bare monoclinic HfO2(-111), one impact of a neutral 25 eV Ar atom, incident at 30° from the normal, on a line that passes 0.55 Å from Hf 1.2 Å below the top and 1.68 Å from O 0.6 Å below the top, slab at 0 K, at the moment of the greatest force on the projectile; r2SCAN+rVV10 on r2SCAN geometries (remark: not checked against measurements; one trajectory, not a mean); potential energy relative to the slab at rest and the projectile at infinity: 18.82 eV
hydroxyl-terminated wurtzite ZnO(0001) with bridging OH at a surface density of 5.6 nm⁻², surface Zn atom (bonded to 4 O; 1.3 Å below the adsorbate-free surface's top heavy atom; one of 4 alike) beside intact adsorbed HfCp(NMe2)3, coverage 0.92 per nm²; r2SCAN+rVV10 (remark: the slab has an unscreened polarization field; partly dissociated, with a bond stretched by over 18%; a bond of the surface opens); shortest Zn–O bond length: 1.97 Å; length of the longest zinc–oxygen bond: 2.09 Å
Si-H bond scission in Si(SiH3)(OH)2-H by HF2⁻ and NH4⁺ in aqueous solution (model of silicon), 3 further explicit waters, etchant at 1 mol/L, its parts already together, associative path; r2SCAN-D4/SMD//B3LYP-D4 (remark: this method missed its lab check); free energy of activation ΔG_act (25 °C, max. rise from reactants or any prior minimum): 45.8 kJ/mol; per-bond log10 TST rate (rate in s⁻¹) for 1 M preassociated etchant at T = 25 °C: 4.8
reaction TiCpCl2* → TiCl2* + (Cp)* on Si-terminated TiSi(210) (axes b < c < a); rev-vdW-DF2 (remark: this method puts whole depositions too far uphill); reaction energy with each species adsorbed separately: 0.59 eV
hydroxylated β-Ga2O3(010), with 5.8 terminal OH and 5.8 bridging OH per nm², reaction O-H* + Zr(NMe2)4 → O-Zr(NMe2)3* + HNMe2 (first ligand exchange), 1.37 nm² cell; RPBE//r2SCAN+rVV10 (remark: r2SCAN+rVV10 missed its lab check on barriers; a barrierless path may exist; a surface atom is also pulled from its site; other bonds change too; the path ends above the lowest product, and the step's own rise may be far lower); overall energy barrier including desorption (largest rise from any state to a later one): 1.02 eV
cyclo-CH2CH2CH2CH2CH2_ads at the Ir(100) surface; rev-vdW-DF2 (remark: this method missed its lab check on binding energies); Gibbs adsorption energy within the harmonic approximation at 200 °C and 10 Pa: 0.44 eV; Gibbs adsorption energy within the harmonic approximation at 300 °C and 10 Pa: 0.69 eV; Gibbs adsorption energy within the harmonic approximation at 400 °C and 10 Pa: 0.93 eV
cubic Sc2O3 (space group Ia-3), Fe on Sc's site next to a vacancy of Sc, in the lowest form on its migration path; HSE06 (remark: a rival form or path lies close; not checked against measurements); relaxation volume in charge state -3 with the Fermi level at the valence band maximum: 6.8 Å3; defect relaxation volume in charge state -3 at EF = E_CBM: 2.9 Å3
bixbyite indium oxide (space group Ia-3), native O interstitial paired with substitutional W on the In site, charge +1, C1 symmetry, local vibrational mode: the highest of 5, mainly a stretch of W-O; r2SCAN; fractional contribution of the defect's oxygen atom to the kinetic energy of the mode: 0.56; mode kinetic energy fraction on O at 2.39 Å from the defect's O: 0.22; mode kinetic energy fraction on O at 2.59 Å from the defect's O: 0.08; mode kinetic energy fraction on O at 2.31 Å from the defect's O: 0.04; mode kinetic energy fraction on O at 2.51 Å from the defect's O: 0.03; fraction of the mode's kinetic energy on a W atom 1.83 Å from the defect's O atom: 0.02